Within r2SCAN meta-GGA, WAg12 [#204] is found to have an energy of formation of 0.35 eV per atom.